Calculated properties

When monoclinic TiTaSi4 (No. 5) is calculated with rev-vdW-DF2, the density of states N(E) averaged over approximately E_F ± 0.4 eV is 0.417 states/eV per atom. When monoclinic GeSi2N4 (100) (No. 11) (t_film = 13.5 Å) is calculated with HSE06@PBE, the calculated VBM–CBM gap is 2.68 eV. When the (100) surface of ZnSnN2 (Pca21) (5.9 Å film) is calculated with PBE, the γ_surf is 1.02 J/m². When monoclinic ordered Cd0.25Mg0.75Te (No. 6) is calculated with PBEsol, the electron effective mass m* is 0.15 mₑ.